DFT results

* α-NiMoO4 (space group C2/m), Zn substituting for Ni (site 2 of 2), 1 in 4: MVS M_tot per cell 6 Bohr magnetons, maximum site-projected spin moment 1.667 Bohr magnetons